Computed values

Lu2CBr2 (space group P-3m1) by r2SCAN+rVV10 => EFG V_zz (Lu) 2.89 ×10²¹ V/m², asymmetry parameter of the electric field gradient at Lu 0.00, Lu quadrupolar coupling constant C_Q (absolute value) 244 MHz, highest-frequency Lu NQR line 52.2 MHz, EFG V_zz (C) 0.118 ×10²¹ V/m², asymmetry parameter of the electric field gradient at C 0.00
cesium magnesium uranium fluoride CsMgUF6 (space group Imma) by r2SCAN+U => EFG V_zz (Cs) 6.16 ×10²¹ V/m², asymmetry parameter of the electric field gradient at Cs 0.86, Cs quadrupolar coupling constant C_Q (absolute value) 0.511 MHz, highest-frequency Cs NQR line 0.101 MHz, EFG V_zz (Mg) 1.44 ×10²¹ V/m², asymmetry parameter of the electric field gradient at Mg 0.31
BaIn3Ge (space group I4mm) by r²SCAN => EFG V_zz (Ba) 2.22 ×10²¹ V/m², asymmetry parameter of the electric field gradient at Ba 0.00, Ba quadrupolar coupling constant C_Q (absolute value) 12.7 MHz, highest-frequency Ba NQR line 6.35 MHz, EFG V_zz (Ge) -1.69 ×10²¹ V/m², asymmetry parameter of the electric field gradient at Ge 0.00
YBrCl2 (space group C2/m) by r2SCAN+rVV10 => EFG V_zz (Y) -1.29 ×10²¹ V/m², asymmetry parameter of the electric field gradient at Y 0.92, EFG V_zz (Br) -9.16 ×10²¹ V/m², asymmetry parameter of the electric field gradient at Br 0.23, Br quadrupolar coupling constant C_Q (absolute value) 68.4 MHz, highest-frequency Br NQR line 34.5 MHz
barium cerium copper sulfide BaCeCuS4 (space group P2_1/m) by r²SCAN => EFG V_zz (Ba) 7.06 ×10²¹ V/m², asymmetry parameter of the electric field gradient at Ba 0.17, Ba quadrupolar coupling constant C_Q (absolute value) 40.3 MHz, highest-frequency Ba NQR line 20.2 MHz, EFG V_zz (Cu) -4.45 ×10²¹ V/m², asymmetry parameter of the electric field gradient at Cu 0.83
potassium vanadium chloride KVCl4 (space group I4_1/amd) by r2SCAN+U+rVV10 => EFG V_zz (K) -0.24 ×10²¹ V/m², asymmetry parameter of the electric field gradient at K 0.00, K quadrupolar coupling constant C_Q (absolute value) 0.348 MHz, highest-frequency K NQR line 0.174 MHz, EFG V_zz (V) -1.37 ×10²¹ V/m², asymmetry parameter of the electric field gradient at V 0.00
lithium tin selenide Li2SnSe3 (space group Cc) by r2SCAN+rVV10 => EFG V_zz (Sn) -13.0 ×10²¹ V/m², asymmetry parameter of the electric field gradient at Sn 0.63
PdBa4TeI2 (space group P2/m) by r2SCAN+rVV10 => EFG V_zz (Te) 3.12 ×10²¹ V/m², asymmetry parameter of the electric field gradient at Te 0.52
Pd-Ga-Sn compound Pd7Ga2Sn (space group I4/mmm) by r²SCAN => EFG V_zz (Ga) -0.42 ×10²¹ V/m², asymmetry parameter of the electric field gradient at Ga 0.00, Ga quadrupolar coupling constant C_Q (absolute value) 1.74 MHz, highest-frequency Ga NQR line 0.871 MHz, EFG V_zz (Sn) -3.23 ×10²¹ V/m², asymmetry parameter of the electric field gradient at Sn 0.00
Ag-Zn-In compound AgZn2In (space group Cm) by r²SCAN => EFG V_zz (Ag) -7.15 ×10²¹ V/m², asymmetry parameter of the electric field gradient at Ag 0.08, EFG V_zz (In) -15.0 ×10²¹ V/m², asymmetry parameter of the electric field gradient at In 0.02, In quadrupolar coupling constant C_Q (absolute value) 280 MHz, highest-frequency In NQR line 46.7 MHz
C4H12AlN (space group P2_1/c) by r2SCAN+rVV10 => EFG V_zz (N) -6.91 ×10²¹ V/m², asymmetry parameter of the electric field gradient at N 0.86, N quadrupolar coupling constant C_Q (absolute value) 3.41 MHz, highest-frequency N NQR line 3.29 MHz, EFG V_zz (Al) -3.89 ×10²¹ V/m², asymmetry parameter of the electric field gradient at Al 0.84
SrRh3Cu2 (space group P6/mmm) by r²SCAN => EFG V_zz (Cu) -3.30 ×10²¹ V/m², asymmetry parameter of the electric field gradient at Cu 0.00, Cu quadrupolar coupling constant C_Q (absolute value) 17.5 MHz, highest-frequency Cu NQR line 8.77 MHz
Gd2Si2O7 (space group P2_1/c) by r²SCAN => EFG V_zz (Gd) 20.3 ×10²¹ V/m², asymmetry parameter of the electric field gradient at Gd 0.45, Gd quadrupolar coupling constant C_Q (absolute value) 623 MHz, highest-frequency Gd NQR line 322 MHz, EFG V_zz (Si) 1.99 ×10²¹ V/m², asymmetry parameter of the electric field gradient at Si 0.49
RbFeCl4 (space group Pnma) by r2SCAN+U+rVV10 => EFG V_zz (Rb) -2.55 ×10²¹ V/m², asymmetry parameter of the electric field gradient at Rb 0.00, Rb quadrupolar coupling constant C_Q (absolute value) 8.22 MHz, highest-frequency Rb NQR line 4.11 MHz, EFG V_zz (Fe) -0.79 ×10²¹ V/m², asymmetry parameter of the electric field gradient at Fe 0.13
KFe3H2As4O16 (space group C2/c) by r2SCAN+U => EFG V_zz (K) 1.96 ×10²¹ V/m², asymmetry parameter of the electric field gradient at K 0.29, K quadrupolar coupling constant C_Q (absolute value) 2.85 MHz, highest-frequency K NQR line 1.45 MHz, EFG V_zz (H) 3.69 ×10²¹ V/m², asymmetry parameter of the electric field gradient at H 0.08
MgSrSbF (space group P4/nmm) by r²SCAN => EFG V_zz (Sr) 4.41 ×10²¹ V/m², asymmetry parameter of the electric field gradient at Sr 0.00, Sr quadrupolar coupling constant C_Q (absolute value) 32.5 MHz, highest-frequency Sr NQR line 5.42 MHz, EFG V_zz (Mg) -0.006 ×10²¹ V/m², asymmetry parameter of the electric field gradient at Mg 0.00
La-Cu compound La2Cu3 (space group Cmce) by r²SCAN => EFG V_zz (La) 10.4 ×10²¹ V/m², asymmetry parameter of the electric field gradient at La 0.68, La quadrupolar coupling constant C_Q (absolute value) 51.6 MHz, highest-frequency La NQR line 10.5 MHz
AlCu2BSe4 (space group I-4) by r²SCAN => EFG V_zz (Al) -0.48 ×10²¹ V/m², asymmetry parameter of the electric field gradient at Al 0.00, Al quadrupolar coupling constant C_Q (absolute value) 1.69 MHz, highest-frequency Al NQR line 0.506 MHz, EFG V_zz (B) -0.019 ×10²¹ V/m², asymmetry parameter of the electric field gradient at B 0.00
Ca-Sc-Cu compound CaSc3Cu8 (space group P3m1) by r²SCAN => EFG V_zz (Ca) 0.01 ×10²¹ V/m²
Y6FeSi2S14 (space group P3) by r²SCAN => EFG V_zz (Fe) 14.9 ×10²¹ V/m², asymmetry parameter of the electric field gradient at Fe 0.12
scandium aluminum germanide ScAlGe2 (space group P4/mmm) by r²SCAN => EFG V_zz (Al) 1.54 ×10²¹ V/m², asymmetry parameter of the electric field gradient at Al 0.00, Al quadrupolar coupling constant C_Q (absolute value) 5.47 MHz, highest-frequency Al NQR line 1.64 MHz, EFG V_zz (Ge) 10.2 ×10²¹ V/m², asymmetry parameter of the electric field gradient at Ge 0.69
Sr-Rh-Ga compound Sr3Rh4Ga4 (space group I-43m) by r²SCAN => EFG V_zz (Ga) -9.04 ×10²¹ V/m², asymmetry parameter of the electric field gradient at Ga 0.00, Ga quadrupolar coupling constant C_Q (absolute value) 37.4 MHz, highest-frequency Ga NQR line 18.7 MHz
Sc12MgAl3 (space group P4/mmm) by r²SCAN => EFG V_zz (Mg) -0.34 ×10²¹ V/m², asymmetry parameter of the electric field gradient at Mg 0.00, Mg quadrupolar coupling constant C_Q (absolute value) 1.62 MHz, highest-frequency Mg NQR line 0.486 MHz
Ba-Ag-In compound Ba3Ag9In2 (space group Immm) by r²SCAN => EFG V_zz (In) 4.50 ×10²¹ V/m², asymmetry parameter of the electric field gradient at In 0.32, In quadrupolar coupling constant C_Q (absolute value) 84.0 MHz, highest-frequency In NQR line 13.9 MHz
Pb2SiSe4 (space group P21/c) by r2SCAN+rVV10 => EFG V_zz (Si) -0.39 ×10²¹ V/m², asymmetry parameter of the electric field gradient at Si 0.77
CsSeO3F (space group P2_1/c) by r²SCAN => EFG V_zz (Cs) 2.21 ×10²¹ V/m², asymmetry parameter of the electric field gradient at Cs 0.51, Cs quadrupolar coupling constant C_Q (absolute value) 0.184 MHz, highest-frequency Cs NQR line 0.038 MHz, EFG V_zz (Se) 20.4 ×10²¹ V/m², asymmetry parameter of the electric field gradient at Se 0.01
Co-Pd-Al compound CoPd2Al2 (space group Cmmm) by r²SCAN => EFG V_zz (Co) -0.13 ×10²¹ V/m², asymmetry parameter of the electric field gradient at Co 0.57, Co quadrupolar coupling constant C_Q (absolute value) 1.32 MHz, highest-frequency Co NQR line 0.274 MHz, EFG V_zz (Pd) -1.41 ×10²¹ V/m², asymmetry parameter of the electric field gradient at Pd 0.45
AgUO6As (space group P-1) by r²SCAN => EFG V_zz (Ag) -4.74 ×10²¹ V/m², asymmetry parameter of the electric field gradient at Ag 0.88, EFG V_zz (As) 1.58 ×10²¹ V/m², asymmetry parameter of the electric field gradient at As 0.61, As quadrupolar coupling constant C_Q (absolute value) 11.9 MHz, highest-frequency As NQR line 6.32 MHz
Ce-Au-Sn compound CeAuSn (space group P6_3/mmc) by r²SCAN => EFG V_zz (Sn) -5.81 ×10²¹ V/m², asymmetry parameter of the electric field gradient at Sn 0.01
Pt-Cd compound PtCd4 (space group Im-3m) by r²SCAN => EFG V_zz (Pt) 0.00 ×10²¹ V/m², EFG V_zz (Cd) -26.9 ×10²¹ V/m², asymmetry parameter of the electric field gradient at Cd 0.00
Rh-Pd-Pt compound Rh2PdPt3 (space group P4/mmm) by r²SCAN => EFG V_zz (Rh) -0.96 ×10²¹ V/m², asymmetry parameter of the electric field gradient at Rh 0.00, EFG V_zz (Pd) 0.92 ×10²¹ V/m², asymmetry parameter of the electric field gradient at Pd 0.00, Pd quadrupolar coupling constant C_Q (absolute value) 14.7 MHz, highest-frequency Pd NQR line 4.41 MHz
Fe2Ca3Si3O12 (space group Ia-3d) by r2SCAN+U => EFG V_zz (Ca) -3.37 ×10²¹ V/m², asymmetry parameter of the electric field gradient at Ca 0.30, Ca quadrupolar coupling constant C_Q (absolute value) 3.33 MHz, highest-frequency Ca NQR line 0.707 MHz, EFG V_zz (Fe) 2.97 ×10²¹ V/m², asymmetry parameter of the electric field gradient at Fe 0.00